First-principles data

4H-SiC, B dopant on a C site complexed with a B dopant on a C site, 4H polytype, charge -1, spin 1/2, on the quasi-cubic site of C and the quasi-cubic site of C, about Cs symmetry, nucleus: Si with 2 C at 1.87 to 1.88 Å and 2 B at 1.96 Å, 1.96 Å from the atom with the most spin / PBEsol on HSE06 geometries (remark: the isotropic part lacks core polarization) / isotropic hyperfine interaction with the ²⁹Si nucleus: 7.44 MHz / ²⁹Si anisotropic hyperfine parameter b (with A∥ = a + 2b): -19.7 MHz